Zr2Au3Al2 (space group C2/m) | DFT-r2SCAN | ρλ along the worst axis 47.2 ×10⁻¹⁶ Ω m²